Computed values

| Formula | Case | Method | Remark | Result |
|---|---|---|---|---|
| Ge(100)-(2×1), with one Br on each dimer atom | etch step (*Ge)GeBr3 + F(g) → *Ge• + GeBr3F(g) (F• breaking the last Ge-Ge back bond; once the site has reacted with 2 Br2), 1.28 nm² cell | rev-vdW-DF2//r2SCAN+rVV10 | not checked against measurements; includes the strain of a crowded layer | adsorption energy before reaction (negative if bound) -1.30 eV |
| bare, unpassivated (001) surface of the monoclinic polymorph of HfO₂ | N atom (bonded to N) of intact adsorbed N2, coverage 0.95 per nm² | PBEsol ΔSCF on r2SCAN+rVV10 geometries | not checked against measurements; the surface is metastable, as it has a lower form; less sure, as electrons probably drifted into a level that the hole pulls down | ΔBE(N 1s) vs. N bonded to N in N₂(g) -2.31 eV |
| β-Si₃N₄(0001) with 6.0 NH₂/nm² and 6.0 NH/nm² | band of the antisymmetric N-H stretch of weakly hydrogen-bonded NH2 bonded to Hf and Si (the lower in wavenumber of 2 such; one mode per cell) at the reacting site after the step N-H* + N-Hf(NH2)3* → (N)2Hf(NH2)2* + NH3 (earlier: HfCl4 binds at N-H and loses Cl as HCl, then NH3 replaces the grafted group's Cl with NH2, releasing HCl (three times)), 1.5 nm² cell | rev-vdW-DF2 | not checked against measurements; the product may have lower forms | out-of-plane IR intensity per cell 6.1 km/mol |
| polar Pca2₁ phase of Hf₀.₂₅Zr₀.₇₅O₂ with 6.25 cat.% Ca and compensating vacancies on 3.12% of O sites | stress-free, one quasi-random Zr23Hf7Ca2O62 cell, single domain, axis 1 the long one and 3 along the polarization as counted from fluorite | DFT-LDA | not checked against measurements | stiffness coefficient C44 80 GPa; stiffness coefficient C55 77 GPa; stiffness coefficient C66 107 GPa |